{"formula": "MgSn2O3", "sg": "Cmc21", "case": "on the lattice of MgZn2O3", "xc": "AM05", "density of electronic states g(E) within roughly 0.4 eV on either side of the Fermi level [states/eV per atom]": 0.236}